Computed values

Task: estimate the r²SCAN result for SrZr₈Nb₇C₁₆ in P1̄.
Answer: crystallographic density Dx 6.91 g/cm³, signed distance to the hull of all other phases (positive above) 123 meV/atom, energy of cohesion 7.38 eV per atom and Fermi-level density of states 0.26 per eV per atom

Task: estimate the GGA-PBEsol result for In₂Ga₄O₉ in P3̄c1.
Answer: crystallographic density Dx 6.77 g/cm³ and signed distance to the hull of all other phases (positive above) 42 meV/atom

Task: estimate the r2SCAN+rVV10 result for ZrIn in P4/mmm.
Answer: crystallographic density Dx 7.89 g/cm³, signed distance to the hull of all other phases (positive above) -37 meV/atom, energy of cohesion 4.77 eV per atom and Fermi-level density of states 0.57 per eV per atom

Task: estimate the r²SCAN result for Ba₁₂V₄O₁₉ in C2.
Answer: crystallographic density Dx 5.70 g/cm³, signed distance to the hull of all other phases (positive above) 16 meV/atom, energy of cohesion 5.65 eV per atom and Fermi-level density of states 0.26 per eV per atom

Q: What does r2SCAN+rVV10 give for BiInS₃ in P2₁/m?
A: The crystallographic density Dx is 5.61 g/cm³, the signed distance to the hull of all other phases (positive above) is 29 meV/atom and the energy of cohesion is 3.48 eV per atom.

Task: estimate the r²SCAN result for Zr₁₂Zn₁₂F in F4̄3m (spin-paired calculation).
Answer: crystallographic density Dx 7.20 g/cm³, energy of cohesion 3.93 eV per atom and Fermi-level density of states 0.658 per eV per atom

Task: estimate the r2SCAN+rVV10 result for Ag₂S₃ in Fdd2.
Answer: crystallographic density Dx 4.64 g/cm³, signed distance to the hull of all other phases (positive above) 113 meV/atom and energy of cohesion 3.10 eV per atom

Q: What does r2SCAN+U give for Ba₃CoO₅ in I4/mcm?
A: The crystallographic density Dx is 5.92 g/cm³ and the signed distance to the hull of all other phases (positive above) is -12 meV/atom.

Task: estimate the r²SCAN result for Au₂Ga₂Sb in P3̄m1.
Answer: crystallographic density Dx 10.45 g/cm³, signed distance to the hull of all other phases (positive above) 197 meV/atom, energy of cohesion 3.01 eV per atom and Fermi-level density of states 0.35 per eV per atom

Task: estimate the r²SCAN result for Ti₃C in Immm.
Answer: crystallographic density Dx 4.42 g/cm³, signed distance to the hull of all other phases (positive above) 80 meV/atom, energy of cohesion 5.90 eV per atom and Fermi-level density of states 0.90 per eV per atom

Experiment gives NbN (Fm-3m) a density of 8.47 g/cm³ (δ, cubic, B1 (rock-salt), calculated from X-ray lattice constants) and a cohesive energy of 7.405 eV per atom (NaCl type).
Task: estimate the r²SCAN result for NbN in Fm-3m.
Answer: crystallographic density Dx 8.27 g/cm³, energy of cohesion 6.72 eV per atom and Fermi-level density of states 0.427 per eV per atom

Q: What does r2SCAN+rVV10 give for CdAu2SnTe2Se2 in C2?
A: The crystallographic density Dx is 7.40 g/cm³, the signed distance to the hull of all other phases (positive above) is 139 meV/atom and the energy of cohesion is 3.03 eV per atom.